Calculated properties

Cd$_4$Zn$_2$Se$_5$Te [Cm] / r2SCAN / computed widest gap near the Fermi level 1.114 eV / computed gap between filled and empty levels 1.114 eV
Ge$_{11}$C [C2], (100) slab, 8.1 Å film / PBEsol / surface energy 0.69 J/m2
LaCu$_2$AsP [Cmcm] / r2SCAN / volume 17.9 Å³/atom
Pd$_{25}$Ge$_9$ [P$\bar{3}$], Pt substitutional on Pd (next to 3 Ge and 9 Pd), 1 in 25 / r2SCAN+D3(BJ) / substitution energy 0.17 eV
ordered Ba$_{0.5}$Sr$_{0.5}$PbO$_2$ [Cmmm] / r2SCAN (remark: doubtful: the cell and its end members may not have kept one structure) / energy of mixing from Ba3SrO4 and Pb3SrO4 in the Cmmm structure -31.25 meV/atom
ordered Ga$_{0.875}$Al$_{0.125}$As [Cm] / PBE0 / computed widest gap near the Fermi level 2.057 eV / computed gap between filled and empty levels 2.057 eV
ZrNiCuAl [F-43m], Fe substituting for Cu, 1 in 8 / PBEsol / density of states within about 0.4 eV of the Fermi level 0.490 states/eV per atom / spin polarisation near the Fermi level 1.42 %
Zr$_2$C, (001) film, about 9 Å thick, with Ti for the outermost Zr / HISS / computed band gap 0.00 eV
Bi$_3$Se$_3$O [P6$_3$/m], Cl substitutional on O, 1 in 4 / HISS (remark: doubtful) / density of states within about 0.4 eV of the Fermi level 0.246 states/eV per atom
KNa$_2$P [Pmmn], neutral He at an interstitial site, 32-atom cell / r2SCAN / largest shift of a host atom 0.121 Å
PtNiGe2 [P21/m], (010) surface, 5.4 Å film / HSE06 / computed band gap 0.00 eV
La$_2$GdAl$_3$F$_{18}$ [Immm] / PBEsol / highest zone-centre vibration of the computed cell 649.6 cm⁻¹ / largest spin moment on one atom 6.862 μB / energy of mixing from LaAlF6 and GdAlF6 in the Fm-3m structure 2.481 meV/atom
Ti$_4$Fe$_3$Pd [P4/mmm] / SevenNet-0 (machine-learned potential) / volume 13.7 Å³/atom
Pt5Ag [P4/mmm], (110) surface, 9.8 Å film / LDA (remark: doubtful: it includes the strain energy of another functional's geometry) / surface energy 2.28 J/m2
ThCr2Si2-type BaRh2As2 [I4/mmm], (101) surface, 3.8 Å film / PBEsol / surface energy 1.10 J/m2
MAX-phase Mo$_2$GaC / r2SCAN / density of states within about 0.4 eV of the Fermi level 0.554 states/eV per atom